HSE06 hybrid DFT predicts that a Ga atom (bonded to 5 O at 1.88 to 2.05 Å; 2.4 Å from the defect's centre; 2.6 Å into the amorphous InGaZnO4 from the interface) at an O vacancy (charge +2; 0.9 Å into the amorphous InGaZnO4 from the interface) in a stack of amorphous HfO2 on amorphous InGaZnO4 (remark: one small model of the interface; includes a wider rearrangement of the stack) has an intrinsic-atomic-orbital (IAO) charge of Ga (ground state) of 0.98 e.